DFT results

crystal  symmetry  case  functional  electron affinity [eV]
Sc<sub>2</sub>GaN<sub>3</sub>(10-10)  P-3m1  5.4 Å film  DFT-PBE  3.23
LiBeAs(1 0 0)  P4/nmm  11.2 Å film  DFT-PBE  2.93